## Mg at the bcc Mo Σ13 (431)[1̄11] symmetric tilt boundary, solute replacing Mo at 2.3 Å from the GB plane, coverage of 1 atom per 1.01 nm²
r2SCAN meta-GGA results
remark: this method missed its lab check
segregation energy from substitutional solution in bulk molybdenum (negative when the solute is bound): 0.05 eV

## perovskite-structured SrTiO₃, relaxed to zero stress, I4/mcm symmetry, referred to the pseudocubic cell with a ≤ b ≤ c
DFT-LDA results
remark: not checked against measurements; functionals disagree on whether it's polar; the soft mode is very sensitive to the pseudopotentials; omits the quantum motion that keeps real SrTiO3 non-polar
polarization P from ionic displacements and formal charges: 0.0 μC/cm2

## gaseous WI2, name: tungsten diiodide
r2SCAN-D4//ωB97X-D3(BJ) results
triplet energy relative to the quintet (without ZPE): 0.91 eV

## the gas-phase dissociative electron attachment e⁻ + SOF3 → SOF2⁻ + F
ωB97M-V//ωB97X-D3(BJ) results
remark: not checked against measurements
thermochemical threshold Eth(0 K): -0.19 eV

## SiH4 adsorbed on bare GaP(110), coverage 0.80 per nm², intact
RPBE-D3//r2SCAN+rVV10 results
remark: the same calculation in r2SCAN+rVV10 missed its lab check
E_ads (negative for stable adsorption): -0.28 eV

## CH₂NH₂_ads → CHNH₂_ads + H_ads on silicon-terminated NiSi₂(111)
rev-vdW-DF2 results
remark: this method missed its lab check
reaction barrier measured from the adsorbed reactant: 1.28 eV

## amorphous oxide with a metal composition of In:Ga:Zn = 1:3:6, In atom (neighbours O at 2.04, 2.09, 2.11, 2.28 and 2.45 Å; nearest metal Ga at 2.90 Å; 3.59 Å from the defect) at an O vacancy (charge +1; the missing O was bonded to 1 In, 1 Ga and 1 Zn; nearest metals Ga at 2.1 Å, In at 2.1 Å, Zn at 2.5 Å, Zn at 3.2 Å and Ga at 3.4 Å)
LAK on r2SCAN geometries results
remark: a learned potential made the glass; this form is never the stable one in HSE06
s-channel spin population in the atom's projector augmented-wave sphere: 0.002 electrons
l = 1 projected spin population in the atom's PAW augmentation sphere: 0.000 electrons
atomic d spin population ρd within the PAW radius: 0.000 electrons

## dissociation of adsorbed AlH₂(N(CH₃)₃) into adsorbed AlH(N(CH₃)₃) and an adsorbed H atom on the (0001) surface of Co
r2SCAN+rVV10//rev-vdW-DF2 results
remark: this method puts whole depositions too far uphill
surface reaction energy ΔE, each adsorbate in its own cell: -0.10 eV